DFT results

| compound | symmetry | system | functional | remark | result |
|---|---|---|---|---|---|
| Rb2PdAgF6 | I4/mmm | neutral Ag interstitial, 30-atom cell | SG4 | - | D(E) averaged from about 0.4 eV below to about 0.4 eV above EF 0.194 states/eV per atom |
| HfZrSeTe3 | Cm | I substituting for Te (site 2 of 3), 1 in 18 | rVV10 | - | D(E) averaged from about 0.4 eV below to about 0.4 eV above EF 0.314 states/eV per atom |
| orthorhombic ordered Ba₀.₅Sr₁.₅Sb₂O₇ | Amm2 | - | AM05 | doubtful: it includes the strain energy of another functional's geometry | energy of mixing ΔE_mix (reference states: Sr₂Sb₂O₇ and Ba₂Sb₂O₇, both in space group Cmcm) 6.633 meV/atom |
| NiAs-type IrSb | - | point defect Cu_Ir, 1 in 24 | GGA-PBEsol | - | energy of substitution 0.10 eV |
| rhombohedral Co₉NbTa₂ | R3̄m | - | GGA-PBEsol | without LO-TO splitting | ω_max(Γ) 297 1/cm |
| rhombohedral In₆Au₁₂Pd | R3̄ | - | r²SCAN | - | D(E) averaged from about 0.4 eV below to about 0.4 eV above EF 0.279 states/eV per atom |
| SnGe5Si8 | R3m | neutral Ge-on-Si antisite (site 1 of 8), 42-atom cell | r²SCAN | - | mean outward NN displacement Δr around the defect 0.036 Å; max. displacement of host atoms 0.040 Å |
| Cd3Zn2S3Te2 | Cm | - | Stillinger-Weber (force field) | - | polycrystalline shear modulus in the Voigt-Reuss-Hill approximation 32.12 GPa; polycrystalline Young's modulus (Hill) 82.67 GPa; Poisson's ratio (Hill) 0.287; aggregate compressional wave velocity VP 4.538 km/s; transverse acoustic velocity vT in polycrystalline form 2.481 km/s; Debye temperature from elastic wave velocities 277.8 K |
| (100) tetragonal ZrPS surface | P4/nmm | 3.6 Å film | GGA-PBEsol | - | electron work function 4.90 eV |
| 1T-TiS₂ | - | point defect Pd_Ti, 1 in 9 | rVV10 | - | energy of substitution 3.82 eV |
| Sc2PdAu | P4/mmm | Zr substituting for Sc, 1 in 16 | HSE12s | - | D(E) averaged from about 0.4 eV below to about 0.4 eV above EF 0.545 states/eV per atom |
| orthorhombic Ni₃Y₂ | Cmce | - | GGA-PBEsol | - | Debye temperature from elastic wave velocities 270.3 K |
| tetragonal GaAuTe₂ | I4̄2d | point defect Oᵢ⁰, 32-atom cell, from the pure elements | r2SCAN+D3(BJ)-ATM | - | energy of formation -1.00 eV |
| (100) tetragonal MgBa₂S₂I₂ surface | I4/mmm | 5.0 Å film | HSE | - | calculated lowest direct bandgap 3.902 eV |
| tetragonal Nb₃B₂ | P4/mbm | - | HISS | - | mean atomic volume 12.5 Å3/atom |
| Sc2S3 | Fddd | (100) surface, 3.7 Å film | HSE | - | specific surface energy 0.81 J/m² |
| cubic BiAuPdPt | F4̄3m | - | r²SCAN | doubtful | D(E) averaged from about 0.4 eV below to about 0.4 eV above EF 0.362 states/eV per atom |
| Sr2PtZn | P21/m | (010) surface, 8.8 Å film | HSE12 | - | D(E) averaged from about 0.2 eV below to about 0.2 eV above EF 0.306 states/eV per atom |
| monoclinic In₂MnS₂Se₂ | Cm | point defect Fe_Mn, 1 in 4 | PET-OMat-S (machine-learned potential) | doubtful: it relaxed to a cell whose proportions differ from the given one's by over 8% | energy of substitution 0.89 eV |
| monoclinic ordered YSc₁.₅In₀.₅N₃ | C2 | point defect V_Sc⁰ (site 2 of 3), 36-atom cell, from the pure elements | GGA-PBEsol | - | energy of formation 9.27 eV |
| AuAgIn | P3m1 | Zn substituting for In (site 4 of 4), 1 in 16 | r2SCAN+SOC | - | D(E) averaged from about 0.4 eV below to about 0.4 eV above EF 0.287 states/eV per atom |
| orthorhombic Zn₃Y₃InMg₂ | Amm2 | - | PET-OMAD-S (machine-learned potential) | - | K0 58 GPa |
| InSn | I41/amd | (110) surface, 8.6 Å film | WC | doubtful: it includes the strain energy of another functional's geometry | specific surface energy 0.50 J/m² |
| monoclinic TiZnNa₂SSe₃ | Cm | - | r²SCAN | - | calculated energy gap 0.95 eV |
| Co4Pd3Pt3Ni2 | P1 | - | SevenNet-l3i5 (machine-learned potential) | - | mean atomic volume 13.4 Å3/atom |
| (112̄0) rhombohedral NiRuWSi₃ surface | R3m | 7.8 Å film | GGA-PBEsol | - | specific surface energy 1.94 J/m² |
| RhSbO4 | P21/c | Ti substituting for Sb, 12.5% Ti | GGA-PBEsol | - | calculated widest DOS gap near the Fermi level EF 0.279 eV; calculated HOMO-LUMO energy gap ΔEHL 0.000 eV |
| Ta3NbP4 | Imm2 | neutral P vacancy (next to 2 Nb and 4 Ta), 32-atom cell, from the pure elements | HSE | doubtful: it includes the strain energy of another functional's geometry | energy of formation 4.71 eV |
| Ti2Mo | I4/mmm | (001) surface, 9.4 Å film | r²SCAN | - | electron work function 3.43 eV |
| tetragonal Al₄ZnCu₃La₂ | P4̄m2 | point defect V_La⁰, 30-atom cell | r²SCAN | - | D(E) averaged from about 0.4 eV below to about 0.4 eV above EF 0.504 states/eV per atom |
| monoclinic W₆Ta₅Hf | C2/m | point defect V_Ta⁰ (site 1 of 3), 24-atom cell, from the pure elements | GGA-PBEsol | - | energy of formation 5.14 eV |
| triclinic CuWO4 | P-1 | (100) surface, 4.6 Å film | r²SCAN | not the ground state | E_vac − E_CBM 4.79 eV |